Simulation summary

single W adatom on the Si-terminated C11b WSi2(101) surface, non-reconstructed surface, lowest-γ termination; DFT (r2SCAN) (remark: this method missed its lab check on pure metals' adatoms; a lower path may exist; uses lower magnetic states in which it wasn't relaxed; this ideal face wouldn't be stable in equilibrium; may not be converged with the cell's size); sum of formation and migration energies for diffusion across [010], stoichiometric composition at 300 °C: 4.28 eV